Q: What does GGA-PBEsol give for Sc2InAlN4 (scandium indium aluminum nitride) in Pmmm?
A: The reciprocal of the direction-averaged inverse hole effective mass is 0.366 mₑ.

Q: What does DFT-LDA give for In4Ga3ScN8 in Pm?
A: The reciprocal of the direction-averaged inverse hole effective mass is 0.287 mₑ.

Task: estimate the GGA-PBE result for InNO4 in P3221 (-1% uniaxial strain along [11-20]) (remark: doubtful).
Answer: reciprocal of the direction-averaged inverse hole effective mass 7.369 mₑ

Task: estimate the r2SCAN meta-GGA result for CdGeO3 in R-3c (-1% biaxial strain in the (0001) plane).
Answer: reciprocal of the direction-averaged inverse hole effective mass 1.869 mₑ, energy difference ΔE with respect to the unstrained lattice 3.427 meV/atom and half-trace of the in-plane stress tensor (compression negative) -5.078 GPa

Q: What does GGA-PBEsol give for KNaMgF4 in I4mm (-3.6% biaxial strain in the (001) plane) (remark: doubtful)?
A: The reciprocal of the direction-averaged inverse hole effective mass is 3.755 mₑ.

Q: What does r2SCAN+rVV10 give for ordered W0.5Mo0.5O3 in P21/m?
A: The reciprocal of the direction-averaged inverse hole effective mass is 1.675 mₑ.

Task: estimate the optB88-vdW result for In2GaAlO6 in R3 (-1% uniaxial strain along [0001]).
Answer: reciprocal of the direction-averaged inverse hole effective mass 1.742 mₑ

Q: What does r2SCAN meta-GGA give for YSc3Ni4Sb4 (yttrium scandium nickel antimonide) in P-43m (at 12 GPa)?
A: The reciprocal of the direction-averaged inverse hole effective mass is 0.315 mₑ.

Q: What does GGA-PBE give for CaCd2ZnO4 in Cm?
A: The reciprocal of the direction-averaged inverse hole effective mass is 0.542 mₑ and the energy relative to the Pm ordering with 46% unlike pairs is -7.415 meV/atom.

Task: estimate the rev-vdW-DF2 result for ZnGeO2 in P4mm (remark: doubtful).
Answer: reciprocal of the direction-averaged inverse hole effective mass 0.887 mₑ

Task: estimate the rVV10 result for ScYSi2O7 in C2 (remark: doubtful).
Answer: reciprocal of the direction-averaged inverse hole effective mass 2.248 mₑ

Task: estimate the vdW-DF-C09 result for CaGe4S5 in I4/mmm.
Answer: reciprocal of the direction-averaged inverse hole effective mass 0.066 mₑ

Q: What does GGA-PBEsol give for ordered Sn0.5Si0.5O2 in P21/c (+2% uniaxial strain along [100], other dimensions held)?
A: The reciprocal of the direction-averaged inverse hole effective mass is 1.429 mₑ, the energy difference ΔE with respect to the unstrained lattice is 3.990 meV/atom and the uniaxial stress (+ tensile, − compressive) is 6.955 GPa.

Q: What does TPSS give for ZnSiN2 in P3m1?
A: The reciprocal of the direction-averaged inverse hole effective mass is 0.609 mₑ.

Task: estimate the GGA-PBEsol result for MoSeTe in P-6m2 (+0.75% biaxial strain in the (0001) plane) (remark: doubtful: the gap is so narrow that the bands may be inverted).
Answer: reciprocal of the direction-averaged inverse hole effective mass 0.910 mₑ

Q: What does GFN1-xTB (tight binding) give for ordered Ge0.625Si0.375 in R3m (+1.5% uniaxial strain along [0001]) (remark: doubtful: the gap is so narrow that the bands may be inverted)?
A: The reciprocal of the direction-averaged inverse hole effective mass is 0.140 mₑ.